the LaCu2Ge2 (100) surface (I4/mmm) (t_film = 4.2 Å) was studied in SevenNet-l3i5 (machine-learned potential), where its surface energy per unit area equals 1.1 J/m2.
Within PBE, the (11-20) surface of CsLaNF (R3m) (5.8 Å film) is found to have a surface energy per unit area of 0.4 J/m2.
Within PBE, the HgAs2O6 (11-20) surface (P-31m) (t_film = 7.4 Å) is found to have a surface energy per unit area of 0.4 J/m2.
Within MACE-MPA-0 (machine-learned potential), the ordered Hf0.5Ti0.5Si (010) surface (Pmc21) (t_film = 5.1 Å) is found to have a surface energy per unit area of 2.2 J/m2.
the wurtzite BeO (10-10) surface (t_film = 9.3 Å) was studied in SevenNet-0 (machine-learned potential), where its surface energy per unit area equals 1.2 J/m2.
Within PET-MAD-S 1.6 (machine-learned potential), the Ti2Mo3 (100) surface (C2/m) (t_film = 6.3 Å) is found to have a surface energy per unit area of 2.7 J/m2.
Within SevenNet-l3i5+D3(BJ) (machine-learned potential), the (10-10) surface of wurtzite ZnO (P63mc) (11.4 Å film) is found to have a surface energy per unit area of 1.2 J/m2.
the TaW2Si6 (100) surface (C2/m) (t_film = 7.9 Å) was studied in PBEsol, where its surface energy per unit area equals 2.5 J/m2.
the Na2PtC2 (11-20) surface (P-3m1) (t_film = 6.8 Å) was studied in r2SCAN, where its surface energy per unit area equals 0.5 J/m2.
Within PBE, the ordered Hf0.5Zr0.5O2 (100) surface (Cmmm) (t_film = 13.7 Å) (remark: doubtful: it includes the strain energy of another functional's geometry) is found to have a surface energy per unit area of 0.9 J/m2.
Within PBEsol, the FeAlF5 (100) surface (Immm) (t_film = 7.2 Å) is found to have a surface energy per unit area of 0.6 J/m2.
Within PBEsol, the ordered HgS0.5Se0.5 (11-20) surface (P3m1) (t_film = 6.4 Å) is found to have a surface energy per unit area of 0.2 J/m2.